crystal & space group & method & energy relative to the R-3c structure [meV/atom] \\
\hline
rhombohedral In2O3 & R-3, No. 148 & DFT (PBE) & 56.51 \\
tetragonal AlLaO3 & I4/mcm, No. 140 & MACE-MPA-0 (machine-learned potential) & 1.00 \\